crystal	symmetry	system	method	remark	result
lanthanum ruthenium manganese silicide (LaRuMnSi2)	F222, no. 22	-	DFT-HSE06	-	density of states within about 0.4 eV of the Fermi level 0.361 states/eV per atom; spin polarisation near the Fermi level 9.74 %; largest spin moment on one atom 3.953 μB
intermetallic NbRu4Al3	I4/mmm, no. 139	-	DFT-HSE06	doubtful: it includes the strain energy of another functional's geometry	energy relative to the P4/mmm order 18.53 meV/atom
Ba2ScBiN6	P4/mmm	+0.8% uniaxial strain along [110]	DFT-HSE06	-	volume 15.9 Å³/atom
C2H6Zn	P21/c	at 2 GPa	GW (G0W0@r²SCAN)	-	calculated smallest direct gap 6.680 eV
In2VF6	C2/m	spins alternating (001) planes	DFT-r2SCAN	doubtful: it includes the strain energy of another functional's geometry	energy relative to the ferromagnetic start -32.67 meV per V atom
titanium molybdenum germanide (Ti2MoGe6)	C222, no. 21	-	DFT-r2SCAN	-	density 7.482 g/cm³; mean distance to the nearest neighbour 2.635 Å; lattice constant a 4.891 Å; lattice constant b 8.488 Å; lattice constant c 6.709 Å; mean distance from the Ti site to its 10 nearest neighbours 2.757 Å
Cd1 Se3 Sn3 Te3 Zn2	P31m, no. 157	-	DFT-r2SCAN	-	volume 29.9 Å³/atom
aluminum gallium sulfide (AlGaS3)	Pmm2, no. 25	lattice parameters set to AlGaSe3 values	DFT-HSE06	-	mean distance to the nearest neighbour 2.259 Å; mean distance from the S site to its first shell of neighbours 2.315 Å
cadmium magnesium sulfide (Cd4MgS5)	I-4m2, no. 119	-	DFT-PBEsol	-	density 4.330 g/cm³; mean distance to the nearest neighbour 2.502 Å; lattice constant a 4.106 Å; lattice constant c 28.86 Å; mean distance from the Mg site to its 4 nearest neighbours 2.450 Å
Ti2GaN MAX phase	-	+1.6% [1-100] uniaxial strain	DFT-r2SCAN	-	mean transverse strain -0.352 %
Hg3Zn5S7Se	P3m1	-	Stillinger-Weber (force field)	without LO-TO splitting	highest zone-center phonon frequency 454 cm-1
Hf1 S3 Te1 Zr1	P3m1, no. 156	-	rev-vdW-DF2	-	density of states within about 0.2 eV of the Fermi level 0.246 states/eV per atom
intermetallic Rh2Al3	I4/mmm, no. 139	-	HSE12s	-	density of states within about 0.2 eV of the Fermi level 0.399 states/eV per atom
CuAu-ordered CuGaS2	P-4m2, no. 115	-	DFT-r2SCAN	-	formation energy -0.71 eV/atom
Na3Mn2BiO6	C2	+2.25% biaxial strain in the (001) plane	DFT-PBEsol	-	largest spin moment on one atom 3.479 μB; energy relative to the unstrained cell 8.089 meV/atom; mean in-plane stress, positive in tension 4.858 GPa
Ba3SnO5	P-43m	on the lattice of Ba3GeO5	DFT-PBEsol	-	shear modulus (Hill average) 18.66 GPa; Young's modulus (Hill average) 52.61 GPa; elastic constant C11 112.5 GPa; elastic constant C12 89.95 GPa; elastic constant C44 26.19 GPa